Calculated properties

## 3C-SiC, Sc_Si, 3C polytype, charge 0, spin 1/2, about C3v symmetry, nucleus: Si with 4 C at 1.88 Å, 4.53 Å from the atom with the most spin, mean of 3 alike
HSE06 results
remark: the isotropic part lacks core polarization
isotropic part of the ²⁹Si hyperfine tensor: -3.73 MHz
²⁹Si anisotropic hyperfine parameter b (with A∥ = a + 2b): -1.79 MHz

## diamond cubic Si (Fd-3m), Au on Si's site next to interstitial vanadium (V, which isn't a vacancy), charge +1, spin 1/2, about C2v symmetry, nucleus: Si with 4 Si at 2.34 to 2.36 Å, 4.81 Å from the atom with the most spin, mean of 2 alike
r2SCAN on HSE06 geometries results
remark: the ground state is unsure; may be spin-contaminated; the isotropic part lacks core polarization
isotropic part of the ²⁹Si hyperfine tensor: -26.9 MHz
²⁹Si anisotropic hyperfine parameter b (with A∥ = a + 2b): -1.97 MHz